When Au substituting for Al in Mn2CoAl (F-43m) (1 in 8) is calculated with r2SCAN meta-GGA, the computed occupied-unoccupied gap is 0.000 eV.

We ran LDA+U on Fe replacing Sb (site 2 of 4) in Sb4Te3 (R-3m) (1 in 32) (remark: doubtful: the moment doesn't fit the electron count, so bands are partly filled on this k-mesh) and found that its computed occupied-unoccupied gap is 0.000 eV.